Calculated properties

compound, symmetry, case, theory, remark, result
"thermal atomic layer deposition of Ru on Ru(0001) using Ru(CH2CHCHCH2)(CO)3, O3 and H2, pulsed in that order", -, "doses: 10 Pa for 2 s then 100 Pa for 10 s then 100 Pa for 10 s, with 5 s purges", a mean-field microkinetic model on r2SCAN+rVV10//rev-vdW-DF2 (worse than guessing on published processes), "this model missed its lab check; the precursor already loosens a ligand as it lands; the model has no sink for the precursor's carbon, so any that stays limits growth; no sign that the precursor is stable", T_max of the ALD window (temperature scan from 50 to 400 °C) 400 °C
reaction Ir(MeCp)(chd)* → Ir(cyclo[CH2CHCHCHCHCH])(MeCp)* + H* on Ir(111) precovered with 3.7 NH per nm², -, "1.61 nm² cell, chd: 1,3-cyclohexadiene", r2SCAN+rVV10//rev-vdW-DF2, "the same calculation in rev-vdW-DF2 missed its lab check on clean surfaces' barriers; the barrier may be too high, as the path starts above the reactants' lowest state; the layer rearranges into a higher form than its reference, and a lower one may exist; the search may have missed a lower arrangement of the layer; it binds differently on the clean surface", "transition-state energy relative to that on the clean surface, both referenced to the gas phase 1.09 eV"
monoclinic hafnium oxide, P21/c, "indium on the hafnium site neighboring carbon on the oxygen site (In_Hf–C_O), charge state 0, 3-fold coordinated O site, C1 symmetry", PBEsol at r2SCAN's lattice, -, C–O bond length at the defect 1.424 Å
"m-phase Hf0.5Zr0.5O2 (P21/c), Ge dopant at 3.12% of cation sites, non-charge-compensated O vacancies at 1.56% of O sites", -, "zero stress, one Zr16Hf15GeO63 special quasirandom structure (SQS)", HSE06 on r2SCAN+rVV10 geometries, not checked against measurements, theoretical band-gap energy (counting any defect levels) 3.6 eV